1. Mg3InAlO6 in No. 160: DFT-r2SCAN CBM effective mass 0.44 m_0
2. CaBaSn2O6 in No. 123, lattice fixed to that of CaBaTi2O6: DFT-r2SCAN CBM effective mass 0.27 m_0
3. YbZnS2 in No. 166, at p = 8 GPa: DFT-PBE CBM effective mass 0.32 m_0
4. ferroelectric orthorhombic ZrO2, (100) plane strained biaxially by -1.2%: DFT-PBE CBM effective mass 1.27 m_0